{"compound": "tetragonal CeFSe", "space_group": "P4/nmm", "method": "DFT-HSE06", "calculated band gap E_g [eV]": 1.9}
{"compound": "hexagonal Au3C6Cs2N6Na", "space_group": "P63/mmc", "method": "DFT-HSE06", "calculated band gap E_g [eV]": 3.1}
{"compound": "LuMoO4Br", "space_group": "P-1", "method": "DFT-r2SCAN", "calculated band gap E_g [eV]": 2.3}
{"compound": "orthorhombic AcGd3O16V4", "space_group": "C222", "method": "DFT-HSE06", "calculated band gap E_g [eV]": 4.5}